Simulation summary

[PET-OMat-S (machine-learned potential)] NbCo in Pnma, No. 62: volume = 14.5 Å³/atom
[r2SCAN] Pd₃Se₄ in R3̄m, No. 166, Se-site S (site 1 of 2), 1 out of 16 (remark: doubtful: it includes the strain energy of another functional's geometry): substitution energy = 0.15 eV
[PBEsol] Ga₂Al₂BN₅ in Imm2, No. 44: bulk modulus = 218 GPa
[r²SCAN+D3(BJ)-ATM] Y₆Ge₃Se₂Te in C2/m, No. 12, neutral Ge vacancy (site 1 of 2), 36-atom simulation cell, with respect to the elemental phases: formation energy = 2.51 eV
[r2SCAN] CoNiInSb(100) surface in P2₁, No. 4, thickness t = 4.9 Å: calculated band gap = 0.00 eV
[PBEsol+SOC] Cs₄RuO₄ in I4/m, No. 87 (remark: not the ground state): net magnetic moment = 0.22 μB/atom
[LDA] Ba₄SiGe₇ in R3, No. 146 (remark: doubtful: it includes the strain energy of another functional's geometry): formation energy = -0.55 eV/atom
[SOGGA] LaBrI₂ in P2₁/m, No. 11: calculated band gap = 2.34 eV